We ran r2SCAN on PdAgF₄ (space group No. 12) and found that its mean density of states in a window of roughly ±0.2 eV centred on EF is 0.337 states/eV per atom, its Voigt–Reuss–Hill shear modulus is 12.51 GPa, its Young's modulus (Voigt–Reuss–Hill average) is 35.44 GPa, its ν_VRH is 0.416, its isotropic aggregate VP is 3.987 km s⁻¹ and its aggregate shear-wave velocity VS is 1.509 km s⁻¹.
We ran AM05 on Hf₂Ti₂Al₃ (space group No. 191) and found that its mean density of states in a window of roughly ±0.2 eV centred on EF is 0.506 states/eV per atom.
We ran MS-B86bl on Nb₃CrC₂N₂ (space group No. 156) and found that its mean density of states in a window of roughly ±0.2 eV centred on EF is 0.415 states/eV per atom, its spin polarization near the Fermi level is 12.68 % and its maximum local spin moment is 2.296 μB.
We ran WC on Nb₃Al₂ (space group No. 127) (under an applied pressure of 5 GPa) and found that its mean density of states in a window of roughly ±0.2 eV centred on EF is 0.398 states/eV per atom.
We ran PBEsol on Hf₄C₂TeSe (space group No. 187) and found that its mean density of states in a window of roughly ±0.2 eV centred on EF is 0.193 states/eV per atom, its Voigt–Reuss–Hill shear modulus is 115.2 GPa, its Young's modulus (Voigt–Reuss–Hill average) is 280.0 GPa, its elastic stiffness constant C11 is 294.5 GPa, its elastic stiffness constant C12 is 82.51 GPa and its elastic stiffness constant C13 is 102.7 GPa.
We ran PBEsol on 1T-PdTe₂ (-3% biaxial strain parallel to (101̄0)) and found that its mean density of states in a window of roughly ±0.2 eV centred on EF is 0.481 states/eV per atom, its ⟨vF⟩ is 6.584 10⁵ m/s and its average in-plane stress (tensile positive) is -3.108 GPa.
When Al4NP2Sb (space group Pm) (on the lattice of Ga4NP2Sb) is calculated with optPBE-vdW, the mean density of states in a window of roughly ±0.2 eV centred on EF is 0.140 states/eV per atom.
When L12 NbCo₃ (+1.6% uniaxial strain parallel to [001]) is calculated with WC, the mean density of states in a window of roughly ±0.2 eV centred on EF is 1.003 states/eV per atom and the ⟨vF⟩ is 2.587 10⁵ m/s.